Calculated properties

Calculations on tin on a lattice site next to carbon at an interstitial site in silicon (M_tot = 1 μ_B at q = +1, M_tot = 0 μ_B at q = 0) with DD-r²SCAN (remark: such barriers missed their lab check, and real ones can be far lower) yield a Marcus barrier for conduction-band electron capture by the +1 charge state of 1.27 eV and a ΔEb for h⁺ capture (Marcus), initial charge state 0 of 0.12 eV.

Calculations on gold at an interstitial site in palladium silicide in No. 189 with PBEsol on r²SCAN geometries (remark: not checked against measurements) yield a solution energy of Au relative to bulk Au of 0.88 eV.

Calculations on the reaction SiHCl3* → SiHCl2* + Cl* on Co/Si-terminated CoSi(100) precovered with 1.3 iPr-amd per nm² (1.56 nm² cell, iPr-amd: N,N'-diisopropylacetamidinate) with harmonic transition-state theory on r²SCAN+rVV10//rev-vdW-DF2 (remark: the same calculation in rev-vdW-DF2 missed its lab check on clean surfaces' barriers; the saddle is mainly another motion than the bond's breaking; the slab's lower magnetic state isn't used) yield a base-10 logarithm of the forward reaction rate constant in s⁻¹ at 200 °C of 10.9, a base-10 logarithm of the forward reaction rate constant in s⁻¹ at 300 °C of 11.2, a base-10 logarithm of the forward reaction rate constant in s⁻¹ at 400 °C of 11.4 and a log10(k_rev/s⁻¹) at 300 °C, per site at unit coverages of -5.5.

Calculations on chlorine at the (21-31) twin interface in hexagonal close-packed ruthenium (sitting substitutionally on Ru positions, solute excess counted as 1.07 solute atoms per nm²) with LAK + Landauer transport (remark: the same calculation in r2SCAN missed its lab check on pure metals' clean boundaries; may not be converged) yield a change in specific resistance relative to the clean grain boundary of 0.048 fΩ m², a RA of 0.826 fΩ m², an average electron reflection coefficient of 55.7 % and a Landauer conductance per unit area of 0.6737 ×10¹⁵ S/m².

With PBEsol on HSE06 geometries, we obtain for a hafnium substitutional on yttrium in bixbyite yttrium(III) oxide (charge 0, spin 1/2, on the Y site with 6 O at a mean 2.28 Å, about C1 symmetry, nucleus: Y with 6 O at 2.24 to 2.38 Å, 3.82 Å from the atom with the most spin) (remark: hardly checked against measurements for such a metal; the orbital term is left out, and may be large; the isotropic part lacks core polarization) an A_iso(⁸⁹Y) of -31.5 MHz and an Y-89 axial HFCC b (A∥ = a_iso + 2b) of -2.87 MHz.

Calculations on gaseous Cr(CO)4(OH2) (name: aquatetracarbonylchromium) with binary-encounter-Bethe (BEB) theory on Hartree-Fock orbitals with an ωB97M-V threshold (remark: not checked against measurements; its ionization threshold is unsure) yield a 50 eV total electron ionisation (EI) cross-section of 14.5 Å², a 70 eV total electron ionisation (EI) cross-section of 16.4 Å², a 100 eV total electron ionisation (EI) cross-section of 16.9 Å², a 200 eV total electron ionisation (EI) cross-section of 14.7 Å², a 500 eV total electron ionisation (EI) cross-section of 9.36 Å² and a 1000 eV total electron ionisation (EI) cross-section of 5.86 Å².

With PBEsol, we obtain for CuPd in Pm-3m (in shear on (110) along [1-11], other stresses relaxed) (remark: so low a stress is rough, and there may be a later peak; past the first instability in r2SCAN) a τ_true(γ = 7%) of 1.22 GPa, a τ_true(γ = 8.8%) of 1.29 GPa, a τ_true(γ = 10.5%) of 1.27 GPa and a τ_true(γ = 14%) of 0.37 GPa.

With r²SCAN+rVV10//rev-vdW-DF2, we obtain for the reaction acac* → CH3C(CH)O* + CH3CO* on Co/Si-terminated CoSi2(110) (acac: acetylacetonate) (remark: not checked against measurements) an energy of reaction with all species adsorbed separately of -0.15 eV.

Calculations on C2/m β-Ga2O3 with 8.33% V-for-Ga substitution (3.2×10²¹ dopants per cm³) (ordered array of neutral impurities, 6 nearest-neighbor O, pure host's r2SCAN lattice, spin-orbit coupling neglected) with HSE06 on r²SCAN geometries (remark: not checked against measurements) yield a theoretical lowest maj.-spin in-gap IB mean energy, E − E_VBM of 1.41 eV, a theoretical E_min(IB, majority spin) − E_VBM for the lowest in-gap impurity band of 1.33 eV, a theoretical top of the lowest majority-spin impurity band in the gap above the valence band edge of 1.47 eV, an occupancy f of the lowest majority-spin impurity band (IB) in the gap of 100 %, a V contribution to the lowest impurity band within the band gap, majority-spin channel of 83 % and a V-neighbor share of the lowest majority-spin in-gap impurity band of 10 %.

Calculations on tungsten carbide in No. 187 (WC prototype, fully relaxed shear in the (10-11)[-12-10] slip system) with PBEsol (remark: the same calculation in r2SCAN missed its lab check) yield a τ_ideal (true shear stress, first peak) of 38.7 GPa.

With rev-vdW-DF2, we obtain for C–H bond cleavage in adsorbed 1,3-cyclohexadiene to give cyclo[CH2CHCHCHCHCH]* and H* on Ir(100) (chd: 1,3-cyclohexadiene) a r(C···H) of the scissile bond in the transition structure of 1.39 Å, a rigid-slab imaginary frequency at the first-order saddle point, given as a positive number of 609 cm^-1, a net QTAIM charge on the adsorbate in the transition state of -0.05 e and a ZPE correction to the forward barrier of -0.11 eV.

Calculations on indium on a lattice site next to indium on a lattice site in germanium (M_tot = 0 μ_B at q = 0, M_tot = 1 μ_B at q = -1) with HSE06 (remark: the pair isn't bound at some charges; such values missed their lab check) yield an E(q = 0, Req of q = -1) − E(q = 0, Req of q = 0) of 0.12 eV, a S (q = 0, from the q = -1 geometry) of 9.2, an effective vibrational quantum ħΩ at charge 0 along the generalized coordinate Q between charge states 0 and -1 of 13 meV, an E(q = -1, Req of q = 0) − E(q = -1, Req of q = -1) of 0.16 eV, a S (q = -1, from the q = 0 geometry) of 9.6 and an effective vibrational quantum ħΩ at charge -1 along the generalized coordinate Q between charge states 0 and -1 of 17 meV.

With RPBE//r²SCAN+rVV10, we obtain for the reaction SbH* → Sb* + H* (decomposition of an adsorbed fragment; the group's H moves to a surface Ge atom that is bonded to its site) bridging neighbouring atoms of two dimers in one row (Ge and Ge) on Si(001)-2×1 slab with Ge as its top layer and no other adsorbates (computational cell spanning 2.36 nm^2) (remark: r2SCAN+rVV10 missed its lab check on barriers; a state with two lone dangling bonds may have a lower, spin-polarized form) an activation energy Ea of 0.54 eV and a reverse activation barrier Ea,r of 0.78 eV.

Calculations on a scandium substitutional on gallium next to lithium at an interstitial site in gallium(III) nitride (charge state +1) with r²SCAN yield a net atomic charge from Bader analysis for one N atom 4.4 Å from the center of the defect of -1.62 e.

With r²SCAN ΔSCF on r²SCAN+rVV10 geometries, we obtain for a surface O atom (bonded to 2 H and 2 La; donating an H bond to F, donating an H bond to O; 0.2 Å above the adsorbate-free surface's top heavy atom) beside intact adsorbed MoF6 on La2O3(0001) (hexagonal, hydroxylated, 10.0 OH/nm²) (θ = 0.83 nm⁻²) (remark: its lab check passed, but had no case like this; one of several forms of this termination; the surface is metastable, as it has a lower form; a bond of the surface opens; a little less sure, as it converged slowly) an EB(O 1s) (adsorbate-free surface E_vac = 0, calibrated to one experimental line) of 536.43 eV.

With r²SCAN+rVV10 with HSE06 band edges, we obtain for interstitial Mo in Ge4Se3S in P-1 (an ordered alloy, in the growth that favours it most, with chemical potentials relative to the elements of -1.78 eV for Mo) (remark: a lower state may be missing; not checked against measurements) a defect formation energy E^f for a mid-gap Fermi level of 4.08 eV.

Calculations on a Zn atom (bonded to 3 O; to 4 O without the defect; 2.45 Å from the defect) at an O vacancy with one H 2.6 Å away (charge -1; as H on metal; the missing O was bonded to 2 In and 2 Zn; the metals nearest to the vacant site are Zn at 1.6 Å, In at 1.9 Å, In at 2.1 Å, Zn at 2.5 Å and Zn at 3.5 Å) in amorphous In-Ga-Zn oxide (In:Ga:Zn = 2:1:1) with LAK on r²SCAN geometries (remark: such values missed their lab check; a learned potential made the glass; metals trap two of the electrons, and in HSE06 such forms are almost never as stable as charge +1) yield a zinc-67 quadrupolar coupling C_Q of 55.6 MHz.

Calculations on α-Al2O3(0001) (initially bare) after replacement of 2.9 O/nm² with 2 Cl per O (in-plane supercell area: 1.37 nm2) with r²SCAN+rVV10 (remark: a rebuilt layer, which a real surface needn't reach) yield a VBM of the upper half of the slab vs. vacuum of -7.73 eV and an E_CBM − E_vac for the slab's top half of -2.78 eV.

Calculations on a Zn atom (neighbours O at 1.90, 1.94, 1.98 and 2.11 Å; nearest metal Zn at 2.92 Å; 2.33 Å from the defect) at interstitial H (charge +1; as a hydroxyl; nearest metals Zn at 2.3 Å, Zn at 2.4 Å, Zn at 2.4 Å, Ga at 2.6 Å and Zn at 3.1 Å) in amorphous Ga-Zn-O with Ga:Zn = 1:5 with r²SCAN (remark: not checked against measurements; a learned potential made the glass; includes a lasting rearrangement of the glass; without the cell's charged background, about 0.2 eV higher per unit of positive charge; with the core hole its sign may differ) yield an initial-state zinc 1s core-electron binding energy minus its mean value in the film without defects of -0.03 eV and an initial-state contribution to the Zn 1s binding energy shift, referenced to the same atom with no defect present of 0.64 eV.

With transition-state theory with Eckart tunneling on CCSD(T)//ωB97X-D3(BJ), we obtain for the gas-phase insertion AlF3 + GeH2 → Al(GeH2F)F2 (remark: the same calculation in ωB97M-V missed its lab check on rates; overstated, as the saddle lies below the reactants; may be far slower at low pressure; its basis overbinds saddles with such heavy atoms, so the barrier is probably too low) a log₁₀[k∞(100 °C)/(cm³ molec⁻¹ s⁻¹)] of -9.5, a log₁₀[k∞(200 °C)/(cm³ molec⁻¹ s⁻¹)] of -9.6, a log₁₀[k∞(300 °C)/(cm³ molec⁻¹ s⁻¹)] of -10.1 and a log₁₀[k∞(400 °C)/(cm³ molec⁻¹ s⁻¹)] of -10.5.

Calculations on Al(N(CH3)2)3 adsorbed on Al/Sc-terminated Al3Sc(111) precovered with 5.4 I per nm² (periodic surface cell of 2.03 square nanometres) with optB88-vdW//rev-vdW-DF2 (remark: a rough estimate, and no saddle) yield a penetration barrier through the adlayer, relative to the gas-phase molecule of 0.20 eV.

With rev-vdW-DF2, we obtain for the band of the Si-O stretch of O bonded to La and Si (the higher in wavenumber of 2 such; one mode per cell) at the reacting site after the step La-O-H* + Hf(NMe2)4 → La-O-Hf(NMe2)3* + HNMe2 (earlier: LaCp3 binds at O-H and loses Cp as CpH, then H2O replaces the grafted group's Cp with OH, releasing CpH (twice)) on α-cristobalite SiO2(101) surface with 4.9 single silanol groups per nm² (slab model with a cell area of 1.6 nm²) (remark: other bonds also changed, which the equation doesn't show; the product may have lower forms) a mean bond length ⟨r⟩ of the stretching bonds of 1.601 Å.

Calculations on the dissociation of SiOC(CF3)(CHC(CF3)(O))* into hfac* and Si* on Rh(100) (hfac: hexafluoroacetylacetonate) with optB88-vdW//rev-vdW-DF2 (remark: the same calculation in rev-vdW-DF2 missed its lab check; the barrier may be too low, as DFT didn't follow the whole path) yield an intrinsic activation energy of the surface step, from the adsorbed reactant of 0.52 eV.

Calculations on the gas-phase silylation MoH2(EtCp)2 + SiH4 → MoH2(EtCp)(SiH3) + EtCpH (EtCpH: 1-ethylcyclopentadiene) with transition-state theory with Eckart tunneling on ωB97M-V//ωB97X-D3(BJ) (remark: not checked against measurements; part of the path wasn't followed, so the barrier may be higher; needs a change of spin, so may be far slower) yield a log10 of the per-collision reaction probability for the singlet pathway at 100 °C in the high-pressure limit of -31.3, a log10 of the per-collision reaction probability for the singlet pathway at 200 °C in the high-pressure limit of -24.2, a log10 of the per-collision reaction probability for the singlet pathway at 300 °C in the high-pressure limit of -20.5 and a log10 of the per-collision reaction probability for the singlet pathway at 400 °C in the high-pressure limit of -18.0.

With HSE06, we obtain for a gallium substitutional on indium in bixbyite indium sesquioxide (lowest-energy configuration for each charge state) (remark: not checked against measurements) a defect relaxation volume for q = 0 of -8.3 Å³, a slope of the defect formation energy versus biaxial strain in the (001) plane (tensile positive) for charge state 0 of 91 meV/%, a dE_f/dε for uniaxial stress ∥ [110] (ε > 0 in tension, q = 0, min. over orientations) of 22 meV/% and a maximum ∂E_form/∂ε over orientations, uniaxial tension along [110] with lateral relaxation, charge state 0 of 40 meV/%.

With PBEsol ΔSCF on r²SCAN+rVV10 geometries, we obtain for an O atom (in C4H10AlO; bonded to C and Al, and to Hf of the surface) of the adsorbed product of the step O-H* + AlMe2(OiPr) → O-AlMe(OiPr)* + CH4 on a-HfO2 (6.7 OH/nm²) (θ = 0.84 nm⁻²) (remark: its lab check passed, but had no case like this; one small patch, and a learned potential made the glass; the product may have lower forms) an EB(O 1s) (adsorbate-free surface E_vac = 0, calibrated to one experimental line) of 536.36 eV and an O 1s binding energy shift relative to the substrate peak of 1.84 eV.

With LAK on r²SCAN geometries, we obtain for a Ga atom (bonded to 4 O at 1.84 to 1.90 Å) (the lower in coupling of 2 such) in amorphous In-Ga-O with In:Ga = 1:2 (pristine, quenched model 4) (remark: such values missed their lab check; a learned potential made the glass) a ⁷¹Ga C_Q of -20.0 MHz.

Calculations on the aqueous cleavage of the Si-O bond of Si-OH at a corner of the cube Si8O12, whose other corners bear H (a cluster model of SiO2) by HF (microsolvated by 3 extra waters, 1 mol/L etchant, associative route) with ωB97M-V/SMD//B3LYP-D4 (remark: this method missed its lab check) yield a gas-phase electronic contribution to the activation free energy at 25 °C of 42.5 kJ/mol, a continuum solvation correction ΔΔG_solv to the free-energy barrier at 25 °C of -36.3 kJ/mol, a ΔZPVE term in ΔG‡ (25 °C) of 3.3 kJ/mol and a thermal enthalpy term ΔH‡_therm of the Gibbs energy of activation at 25 °C of 0.3 kJ/mol.

With RPBE, we obtain for W_6/RuAl(110) (clean surface) (not reacted with the substrate) (remark: the same calculation in r2SCAN+rVV10 missed its lab check) a total energy difference, heaped or upright configuration minus flat-lying configuration of -0.16 eV.

Calculations on B on O's site in ZnInGaO4 in R3m (ordered model, (3 Ga + 1 Zn)-coordinated O site, charge +3, B relaxed off the site, like an interstitial beside a vacancy, no free-carrier scattering, 1e20 defects/cm³) with r²SCAN + T-matrix and Boltzmann transport (remark: this method missed its lab check on dopants that give free carriers; the defect's scattering is probably a little low; the real, disordered material conducts heat much less well; its structure depends on the supercell's size) yield a lattice thermal conductivity perpendicular to the c axis at 300 K of 15.0 W/(m·K) and a lattice thermal conductivity along the c axis at 300 K of 11.5 W/(m·K).

Calculations on an O vacancy with added N near the interface of Al2O3 on Ge(001) (0.4 Å into the amorphous Al2O3 from interface 1, the upper (001) face of Ge against Al2O3) with HSE06 (remark: one site in one model) yield a total spin magnetization in charge state 0 of 1 μB, a nearest-neighbour distance of the N atom (N–Ge), q = 0 of 1.828 Å, a Q(N) from IAO analysis, charge state 0 of -0.96 e and a maximum on-site spin moment from Hirshfeld partitioning, on Ge, charge state 0 of 0.28 μB.

With ωB97M-V//ωB97X-D3(BJ), we obtain for the gas-phase abstraction Sc(Me-amd)3 + CH3 → Sc(CH3NC(CH3)NCH2)(Me-amd)2 + CH4 (Me-amd: N,N'-dimethylacetamidinate) (remark: this method missed its lab check on activation energies) a Δ‡H at 298 K (doublet PES, referenced to separated reactants) of 25.3 kJ/mol.